At the PBEsol level, a neutral Mo antisite on the As site (next to 2 Hf and 4 Mo) in HfMoAs2 [Imm2] (36-site supercell) shows an electronic DOS in a window of about ±0.4 eV centered on the Fermi energy of 0.342 states/eV per atom. At the PBEsol level, AlFeCoNi [I4/mmm] shows an electronic DOS in a window of about ±0.4 eV centered on the Fermi energy of 0.789 states/eV per atom, a spin polarisation in the vicinity of the Fermi level of -43.42 %, a maximum local spin moment of 2.644 Bohr magnetons and a formation energy referenced to the P4/mmm phases of Fe2CoNi and Al2CoNi of -21.84 meV atom⁻¹. At the r²SCAN level, HfTaNbC3 [I4mm] shows an electronic DOS in a window of about ±0.4 eV centered on the Fermi energy of 0.300 states/eV per atom. According to LDA, Bi substituting for Sn (site 1 of 2) in ZrAg5Sn2 [Pmm2] (1 in 8) has an electronic DOS in a window of about ±0.4 eV centered on the Fermi energy of 0.436 states/eV per atom. At the PBEsol level, Al replacing Si in Zr2Si [I4/mcm] (1 out of 8) shows an electronic DOS in a window of about ±0.4 eV centered on the Fermi energy of 0.630 states/eV per atom. At the rev-vdW-DF2 level, Sb replacing Se in Pt2S2SeTe [P3m1] (1 out of 4) shows an electronic DOS in a window of about ±0.4 eV centered on the Fermi energy of 0.258 states/eV per atom. At the PBEsol+SOC level, Ga substituting for Ge (4-fold site) in CaBe2Ge2 [P4/nmm] (25% Ga) shows an electronic DOS in a window of about ±0.4 eV centered on the Fermi energy of 0.174 states/eV per atom. According to PBE+D3(BJ), Cl replacing S in 2H-TaS2 (2.78% Cl-doped) has an electronic DOS in a window of about ±0.4 eV centered on the Fermi energy of 0.577 states/eV per atom.